DFT results

Within PBEsol ΔSCF on HSE06 geometries, an O atom (bonded to 1 H at 0.97 Å and 2 Hf at 2.18 to 2.25 Å; bonded to the added H; 1.2 Å into the amorphous HfO2 from the interface) at an O vacancy with added H (charge +3; 0.3 Å into the amorphous HfO2 from the interface) in a stack of amorphous HfO2 on amorphous In3GaZn2O8 (remark: atoms' shifts narrowly missed their lab check; one small model of the interface; includes a wider rearrangement of the stack; atoms move off their sites; the passivant doesn't stay bonded at the defect) is found to have a ΔBE(O 1s) vs. the interior mean of defect-free amorphous HfO2 of 1.59 eV, an O 1s core-level shift in the initial-state approximation, relative to the average for atoms inside the amorphous HfO2 in the absence of the defect of 1.04 eV and a screening contribution to the O 1s binding-energy shift with respect to the average inside the a-HfO2 without the defect of 0.55 eV.